With the study of doping limits (r2SCAN, against HSE06's band edges), we obtain for Ba2ZnO3 in C2/c an n-type dopability limit below the conduction-band minimum (CBM) of 0.92 eV and an E<sub>F</sub> − E<sub>V</sub> at the p-type doping limit of 0.47 eV.
Calculations on VW<sub>2</sub>MnB<sub>4</sub> in Pmm2 with r²SCAN yield a formation energy per atom of -0.55 eV atom⁻¹.
Calculations on a (112)-oriented surface of NbCo<sub>2</sub>B<sub>4</sub> in Immm with RPBE yield an E<sub>ad</sub> of H using RPBE of -0.37 eV, an OH adsorption energy (RPBE) of -0.61 eV and a difference in adsorption energy (H minus OH) calculated with the RPBE functional of 0.24 eV.
Calculations on Ti<sub>3</sub>MoB<sub>4</sub> in Amm2 with r²SCAN yield a K<sub>0</sub> of 244 GPa.
With r²SCAN, we obtain for Hf<sub>2</sub>CP in P6<sub>3</sub>/mmc a V/N of 15.2 Å^3/atom.
Calculations on KNa<sub>3</sub>Al<sub>4</sub>Te<sub>6</sub> in C2/m with HSE06 yield a theoretical bandgap of 2.37 eV.
Calculations on ScIr<sub>2</sub>Ga<sub>7</sub> in I4/mmm with r²SCAN yield a ρ<sub>calc</sub> of 8.94 g/cm^3, a decomposition energy (negative if stable) of 49 meV/atom, a cohesive energy per atom of 4.32 eV atom⁻¹ and a D(E<sub>F</sub>) of 0.44 per eV per atom.
With r2SCAN+rVV10, we obtain for Sr<sub>3</sub>Al<sub>2</sub>As<sub>4</sub> in C2/c a formation energy per atom of -1.17 eV atom⁻¹.
With GGA-PBEsol, we obtain for Zr<sub>6</sub>Cu<sub>7</sub>Zn<sub>16</sub> in Fm-3m a ρ<sub>calc</sub> of 7.99 g/cm^3, a decomposition energy (negative if stable) of -13 meV/atom and a D(E<sub>F</sub>) of 0.44 per eV per atom.
With r²SCAN, we obtain for SrMg<sub>2</sub>F<sub>6</sub> in P-31m a theoretical bandgap of 7.99 eV.
With r²SCAN, we obtain for Zr<sub>2</sub>Co<sub>3</sub>Ge<sub>4</sub> in Cmce (spin-unpolarized) a formation energy per atom of -0.47 eV atom⁻¹.
With r²SCAN, we obtain for a (331)-oriented surface of PtGe<sub>2</sub> (platinum digermanide) in Fm-3m a γ<sub>surf</sub> of 0.76 J m-2.
Calculations on SrTm<sub>2</sub>O<sub>4</sub> in Pnma with HSE06 (remark: without spin-orbit coupling) yield a minimum vertical separation between the two lowest conduction bands near the CBM (HSE06, up to 5 eV) of 0.48 eV.
With r2SCAN+rVV10, we obtain for Mg<sub>2</sub>Pt<sub>5</sub>Si<sub>3</sub> in Cmc2<sub>1</sub> a formation energy per atom of -0.75 eV atom⁻¹.
Calculations on a (0001)-oriented surface of ZrMn<sub>6</sub>Ge<sub>6</sub> in P6/mmm with RPBE yield an E<sub>vac</sub> − E<sub>F</sub> of 4.74 eV.
With r²SCAN, we obtain for orthorhombic PrPd₂Al in Pnma a shear modulus G of 32 GPa and a tensile modulus of 86 GPa.
With r²SCAN, we obtain for Ca<sub>7</sub>GaIr<sub>16</sub>O<sub>48</sub> in Cm a max. atomic moment of 0.73 μB, a magnetization of 0.01 T and a FM stabilisation energy against the most favourable competing order of -41 meV per magnetic atom.
With r²SCAN, we obtain for SrAg<sub>2</sub>Se<sub>2</sub> in P-3m1 a K<sub>0</sub> of 53 GPa.
With HSEsol, we obtain for Cs<sub>16</sub>TlAg<sub>7</sub>Nd<sub>8</sub>Br<sub>48</sub> in Fm-3m a ρ<sub>calc</sub> of 4.54 g/cm^3 and a decomposition energy (negative if stable) of 27 meV/atom.
Calculations on a (110)-oriented surface of stannite-type silver zinc tin sulfide with r2SCAN+rVV10 yield a γ<sub>surf</sub> of 0.62 J m-2.
With r²SCAN, we obtain for Zr3PbC in Cmcm a shear modulus G of 70 GPa and a tensile modulus of 177 GPa.
Calculations on Zr<sub>3</sub>Ni<sub>5</sub> in Cmcm with r²SCAN yield a shear modulus G of 27 GPa and a tensile modulus of 77 GPa.
With HSE06, we obtain for Ga<sub>3</sub>Mo(NO<sub>2</sub>)<sub>4</sub>(NO<sub>3</sub>)<sub>16</sub> in P1 a theoretical smallest valence-to-conduction band separation at the same k-point of 1.81 eV.
Calculations on Zn<sub>2</sub>SnSiAs<sub>4</sub> in I-4 with r²SCAN yield a shear modulus G of 41 GPa and a tensile modulus of 102 GPa.